Computed values

Task: estimate the PBEsol result for neutral antisite Sr on the In sublattice (site 1 of 3) in Sr2Ag3In4Sn (space group P-4m2) (30-atom cell).
Answer: density of states within about 0.4 eV of the Fermi level 0.429 states/eV per atom